Simulation summary

Cl<sub>4</sub>CsCuTl (P2<sub>1</sub>/m) by r2SCAN+U+rVV10 => formation energy -1.3 eV per atom
ClGdSe (Pmmn) by r2SCAN+rVV10 => formation energy -2.4 eV per atom